compound & symmetry & method & remark & relative energy vs. the I$\bar{4}$ polymorph [meV atom⁻¹] \\
\hline
orthorhombic LiH$_{2}$N & Pccn, no. 56 & DFT (LDA) & doubtful: it includes the strain energy of another functional's geometry & 13.72 \\